First-principles data

With r²SCAN, we obtain for Zr3Sn (P63/mmc) (remark: without LO-TO splitting) a highest optical phonon frequency at Γ of 204 cm-1.
With r²SCAN, we obtain for RbSnP (R3m) a calculated density of 4.109 g/cm³, an avg. NN distance r_NN of 2.904 Å, a unit-cell edge length a of 4.014 Å, a c-axis lattice parameter of 20.43 Å and a P-site bond length averaged over the 3 nearest neighbours of 2.641 Å.
With HSE03, we obtain for V6Mo3ZnSn2 (Immm, no. 71) (in the V6Mo3Al2Zn lattice) a calculated E_gap of 0.0 eV.
Calculations on W2NbIr (Ama2, no. 40) with HSE06 yield a cell volume per atom of 16 Å³/atom.
Calculations on BaMg2Sb2O8 (R-3, no. 148) with GGA-PBEsol (remark: without LO-TO splitting) yield a highest optical phonon frequency at Γ of 768 cm-1.
With LAK, we obtain for CdAl4N4Te (R3m, no. 160) (remark: doubtful: it includes the strain energy of another functional's geometry) a formation energy of -1.1 eV atom⁻¹.
Calculations on CaNiAlSi2 (I-4m2, no. 119) with r²SCAN yield a formation energy of -0.5 eV atom⁻¹.
Calculations on ScSeF (C2/m) (+2.25% biaxial strain in the (001) plane, other dimensions held) with evGW@r²SCAN yield a calculated minimum direct band gap of 4.193 eV.
With HSE06, we obtain for La4CoIr3Ge4 (I-42m) a calculated E_gap of 0.0 eV.
Calculations on ordered AlP0.25As0.75 (Pmm2, no. 25) with PET-OMat-S (machine-learned potential) yield a K_0 of 71 GPa.
Calculations on Ba2BO3Cl (P-3m1) with MACE-MPA-0 (machine-learned potential) yield a Voigt–Reuss–Hill shear modulus of 20.20 GPa, a Hill-averaged Young's modulus of 52.48 GPa, a second-order elastic constant C11 of 94.23 GPa, a second-order elastic constant C12 of 42.04 GPa, a second-order elastic constant C13 of 21.86 GPa and a second-order elastic constant C33 of 54.29 GPa.
With r²SCAN-L, we obtain for Al2Ga2NAs3 (Cm, no. 8) (remark: doubtful: it includes the strain energy of another functional's geometry) a formation energy of -0.4 eV atom⁻¹.
With HSE06, we obtain for Au3CuCl4 (I-42m) a cell volume per atom of 25 Å³/atom.
With MACE-MPA-0 (machine-learned potential), we obtain for SrCaAuP (F-43m, no. 216) a Voigt–Reuss–Hill shear modulus of 15.94 GPa, a Hill-averaged Young's modulus of 42.34 GPa, a second-order elastic constant C11 of 90.07 GPa, a second-order elastic constant C12 of 16.49 GPa, a second-order elastic constant C44 of 8.39 GPa and a ν_H of 0.328.
Calculations on ordered WRu3Al1.5Ga0.5 (I4mm, no. 107) with PET-MAD-S 1.6 (machine-learned potential) yield a Voigt–Reuss–Hill shear modulus of 103.2 GPa, a Hill-averaged Young's modulus of 267.4 GPa, a maximum zone-centre vibrational frequency of the computational cell of 373.2 cm-1, a ν_H of 0.296, an isotropic aggregate V_P of 5.625 km s⁻¹ and a polycrystalline shear wave velocity of 3.029 km s⁻¹.
With WC, we obtain for Al2CO (I-42d, no. 122) a calculated minimum direct band gap of 2.208 eV.